1. CS2 (P42/mnm): r2SCAN+D3(BJ) shear modulus (Hill average) 2.05 GPa, Young's modulus (Hill average) 5.46 GPa, elastic constant C11 6.00 GPa, elastic constant C12 4.86 GPa, elastic constant C13 4.81 GPa
2. Ca3ZnO4 (Amm2, #38): MACE-MPA-0 (machine-learned potential) shear modulus (Hill average) 15.38 GPa, Young's modulus (Hill average) 42.80 GPa, Poisson's ratio (Hill average) 0.392, longitudinal speed of sound in a polycrystal 5.365 km/s, transverse speed of sound in a polycrystal 2.264 km/s, elastic Debye temperature 294.8 K
3. Mg2PbCl6 (P-31m, #162): PET-MAD-S 1.6 (machine-learned potential) shear modulus (Hill average) 16.55 GPa, Young's modulus (Hill average) 43.45 GPa, elastic constant C11 65.74 GPa, elastic constant C12 30.56 GPa, elastic constant C13 27.73 GPa, elastic constant C33 48.59 GPa
4. Ni2AgAl4 (R3m, #160): MACE-MPA-0 (machine-learned potential) shear modulus (Hill average) 35.20 GPa, Young's modulus (Hill average) 94.83 GPa, elastic constant C11 133.5 GPa, elastic constant C12 84.35 GPa, elastic constant C13 72.27 GPa, elastic constant C33 220.6 GPa
5. aluminum diboride (P6/mmm, #191): MACE-MPA-0 (machine-learned potential) shear modulus (Hill average) 70.65 GPa, Young's modulus (Hill average) 193.4 GPa, elastic constant C11 439.7 GPa, elastic constant C12 193.3 GPa, elastic constant C13 150.3 GPa, elastic constant C33 363.5 GPa; vs expt.: Young's modulus 500 GPa (single crystal, platelets, tensile, in platelet plane)
6. Be3HgTe4 (P-43m, #215): GFN1-xTB (tight binding) shear modulus (Hill average) 43.90 GPa, Young's modulus (Hill average) 110.6 GPa, elastic constant C11 117.6 GPa, elastic constant C12 56.18 GPa, elastic constant C44 55.77 GPa, Poisson's ratio (Hill average) 0.260
7. Ta3Ru (Pm-3n): PET-OMat-S (machine-learned potential) shear modulus (Hill average) 84.39 GPa, Young's modulus (Hill average) 223.8 GPa, elastic constant C11 373.0 GPa, elastic constant C12 135.1 GPa, elastic constant C44 66.89 GPa, Poisson's ratio (Hill average) 0.326
8. LiTaRuSi (F-43m, #216): PET-OMat-S (machine-learned potential) shear modulus (Hill average) 100.9 GPa, Young's modulus (Hill average) 256.1 GPa, elastic constant C11 271.0 GPa, elastic constant C12 141.9 GPa, elastic constant C44 136.2 GPa, Poisson's ratio (Hill average) 0.269
9. C6H12N4O8Sn (P-1, #2): r2SCAN+D3(BJ) shear modulus (Hill average) 3.38 GPa, Young's modulus (Hill average) 9.06 GPa, Poisson's ratio (Hill average) 0.341
10. Au5In (P-62m, #189): SevenNet-l3i5 (machine-learned potential) shear modulus (Hill average) 7.91 GPa, Young's modulus (Hill average) 23.20 GPa, elastic constant C11 158.8 GPa, elastic constant C12 132.6 GPa, elastic constant C13 105.2 GPa, elastic constant C33 105.1 GPa
11. Mn2Co3Ge (P-3m1, #164), under 6 GPa pressure: MACE-MPA-0 (machine-learned potential) shear modulus (Hill average) 103.9 GPa, Young's modulus (Hill average) 266.5 GPa, elastic constant C11 388.2 GPa, elastic constant C12 136.0 GPa, elastic constant C13 97.67 GPa, elastic constant C33 397.8 GPa
12. KAg3ZnC6N6 (P312, #149): SevenNet-0 (machine-learned potential) shear modulus (Hill average) 5.15 GPa, Young's modulus (Hill average) 14.49 GPa, elastic constant C11 23.80 GPa, elastic constant C12 16.86 GPa, elastic constant C13 37.72 GPa, elastic constant C33 104.7 GPa
13. Mg2SnSiN4 (I-4): MACE-MPA-0 (machine-learned potential) shear modulus (Hill average) 73.66 GPa, Young's modulus (Hill average) 188.0 GPa, elastic constant C11 195.5 GPa, elastic constant C12 101.8 GPa, elastic constant C13 117.2 GPa, elastic constant C33 196.1 GPa
14. Y3Ga2PbGe (Cm, #8): PET-OMAD-S (machine-learned potential) shear modulus (Hill average) 34.60 GPa, Young's modulus (Hill average) 88.47 GPa, Poisson's ratio (Hill average) 0.278, longitudinal speed of sound in a polycrystal 3.999 km/s, transverse speed of sound in a polycrystal 2.216 km/s, elastic Debye temperature 258.1 K
15. Zr4Ta4SiGe3 (Pm, #6), lattice fixed to that of Zr4Mo4SiGe3: PET-OMAD-S (machine-learned potential) shear modulus (Hill average) 94.90 GPa, Young's modulus (Hill average) 243.9 GPa, Poisson's ratio (Hill average) 0.285, longitudinal speed of sound in a polycrystal 5.378 km/s, transverse speed of sound in a polycrystal 2.948 km/s, elastic Debye temperature 381.2 K
16. NbPt2Co (P4/mmm, #123): SevenNet-0 (machine-learned potential) shear modulus (Hill average) 69.23 GPa, Young's modulus (Hill average) 190.3 GPa, elastic constant C11 301.5 GPa, elastic constant C12 197.1 GPa, elastic constant C13 231.4 GPa, elastic constant C33 394.8 GPa
17. LuCu2Ni2In (P-4m2, #115): PET-OMat-S (machine-learned potential) shear modulus (Hill average) 51.20 GPa, Young's modulus (Hill average) 134.3 GPa, elastic constant C11 193.3 GPa, elastic constant C12 71.33 GPa, elastic constant C13 92.75 GPa, elastic constant C33 171.2 GPa
18. Pt3Cu2Al (Cmmm, #65): SevenNet-0 (machine-learned potential) shear modulus (Hill average) 44.53 GPa, Young's modulus (Hill average) 123.8 GPa, Poisson's ratio (Hill average) 0.390, longitudinal speed of sound in a polycrystal 4.113 km/s, transverse speed of sound in a polycrystal 1.750 km/s, elastic Debye temperature 243.9 K
19. Ga4AlB3As8 (Pmm2): PET-OMat-S (machine-learned potential) shear modulus (Hill average) 50.01 GPa, Young's modulus (Hill average) 123.8 GPa, Poisson's ratio (Hill average) 0.238, Vickers hardness (empirical estimate) 7.552 GPa, longitudinal speed of sound in a polycrystal 5.436 km/s, transverse speed of sound in a polycrystal 3.188 km/s
20. Co6PtNi (Pmm2, #25): EAM (force field) shear modulus (Hill average) 63.03 GPa, Young's modulus (Hill average) 170.7 GPa, Poisson's ratio (Hill average) 0.354, longitudinal speed of sound in a polycrystal 5.021 km/s, transverse speed of sound in a polycrystal 2.386 km/s, elastic Debye temperature 355.2 K
21. Sr2ZrAu3Sb4 (P-4m2, #115), lattice fixed to that of Sr2ZrPd3Sb4: MACE-MPA-0 (machine-learned potential) shear modulus (Hill average) 17.90 GPa, Young's modulus (Hill average) 50.46 GPa, elastic constant C11 102.2 GPa, elastic constant C12 78.40 GPa, elastic constant C13 88.61 GPa, elastic constant C33 138.5 GPa
22. Co3RhAl4 (Im-3m): MACE-MPA-0 (machine-learned potential) shear modulus (Hill average) 110.9 GPa, Young's modulus (Hill average) 279.5 GPa, elastic constant C11 306.6 GPa, elastic constant C12 137.7 GPa, elastic constant C44 133.1 GPa, Poisson's ratio (Hill average) 0.260
23. CeReIn5 (P4/mmm, #123): MACE-MPA-0 (machine-learned potential) shear modulus (Hill average) 42.90 GPa, Young's modulus (Hill average) 107.3 GPa, elastic constant C11 133.2 GPa, elastic constant C12 25.40 GPa, elastic constant C13 54.80 GPa, elastic constant C33 109.6 GPa
24. Mg2PSb3 (Cmc2_1, #36): GAM shear modulus (Hill average) 14.52 GPa, Young's modulus (Hill average) 37.90 GPa, Poisson's ratio (Hill average) 0.305, longitudinal speed of sound in a polycrystal 3.704 km/s, transverse speed of sound in a polycrystal 1.963 km/s